Calculated properties

| Compound | Symmetry | System | Functional | Remark | Result |
|---|---|---|---|---|---|
| TlIO3 | R3m, no. 160 | - | HSE | - | mean atomic volume 19.2 Å3/atom |
| CsNaS | P4/nmm | - | GGA-PBEsol | without LO-TO splitting | ω_max(Γ) 217 1/cm |
| PbSiN2 | I-42d | - | r2SCAN+rVV10 | - | heat of formation -0.50 eV per atom |
| ordered Mg0.5Hg0.5Se | I-42d, no. 122 | -2% uniaxial strain along [001] | HSE | - | average transverse strain 0.836 % |
| Co2Fe | C2/c, no. 15 | - | vdW-DF2 | - | net spin moment 1.87 μB per atom |
| ordered WGe0.5Si1.5 | P4mm, no. 99 | - | GGA-PBEsol | - | mean atomic volume 13.7 Å3/atom |
| YP5 | P21/m, no. 11 | -0.8% uniaxial strain along [010] | r²SCAN | - | calculated smallest valence-to-conduction band gap at the same k-point 0.988 eV |
| Y2CrN | R-3m | - | GGA-PBEsol | - | mean atomic volume 18.8 Å3/atom |